{"formula": "KNbMoO6(110) surface", "sg": "P4_1", "xc": "r2SCAN+rVV10", "ionization potential (IP) [eV]": 6.91}
{"formula": "MnO2(110) surface", "sg": "Pbcn", "xc": "r2SCAN+U", "ionization potential (IP) [eV]": 7.28}
{"formula": "Mg2FeO2(BO3)", "sg": "Pbam", "case": "(201) surface", "xc": "r2SCAN+U", "ionization potential (IP) [eV]": 5.22}
{"formula": "LiSbF6(01-12) surface", "sg": "R-3", "xc": "r2SCAN", "ionization potential (IP) [eV]": 10.88}
{"formula": "Ca2BiO4", "sg": "Pbam", "case": "(130) surface", "xc": "r2SCAN", "ionization potential (IP) [eV]": 4.68}
{"formula": "Ba3Mn2As2Te2(10-17) surface", "sg": "R-3m", "xc": "r2SCAN+rVV10", "ionization potential (IP) [eV]": 3.79}
{"formula": "BeInAl2SiN5(10-1) surface", "sg": "P2_1", "xc": "r2SCAN", "ionization potential (IP) [eV]": 5.29}
{"formula": "La4SbO4I(11-1) surface", "sg": "P2/m", "xc": "r2SCAN+D4", "ionization potential (IP) [eV]": 3.40}
{"formula": "CuZnGaS3(101) surface", "sg": "C222_1", "xc": "r2SCAN", "ionization potential (IP) [eV]": 5.58}
{"formula": "high quartz (SiO2)", "case": "(11-20) slab", "expt.": "SiO2 (amorphous): ionisation energy = 9.4 eV", "xc": "r2SCAN", "ionization potential (IP) [eV]": 8.13}
{"formula": "Cd2TeSe", "sg": "P-4m2", "case": "(112) surface", "xc": "r2SCAN+rVV10", "ionization potential (IP) [eV]": 5.70}
{"formula": "LiBeP(001) surface", "sg": "P4/nmm", "xc": "r2SCAN", "ionization potential (IP) [eV]": 3.22}